Computed values

| Crystal | Case | Functional | Remark | ΔE_vac (P+ surface minus P− surface) [eV] |
|---|---|---|---|---|
| unsupported 8-cation-layer (011) slab cleaved from ferroelectric o-HfO2 (Pca21) | polar axis c, with 1 × (O²⁻ added on the positive face and O²⁻ taken off on the negative face) per 37 Å² cell | PBEsol on r²SCAN+rVV10 geometries | not checked against measurements; it may have no barrier to the lower form; only metastable | 1.53 |
| unsupported 3-cation-layer (001) slab cleaved from ferroelectric o-Hf0.5Zr0.5O2 (Pca21) | [001] polar axis, Hf and Zr on alternating atomic planes, coverage per 26 Å² of 1 OH⁻ (positive face) and 1 H⁺ (negative face) | r²SCAN on r²SCAN+rVV10 geometries | not checked against measurements; sensitive to the arrangement of H | -0.29 |
| a free-standing (101) film of 8 cation layers cut from polar orthorhombic (Pca21) ZrO2 | polar axis c, at +1.5% biaxial strain, with 1 × (OH⁻ added on the positive face and H⁺ added on the negative face) per 38 Å² cell | PBEsol on r²SCAN+rVV10 geometries | not checked against measurements; sensitive to the arrangement of H | 1.27 |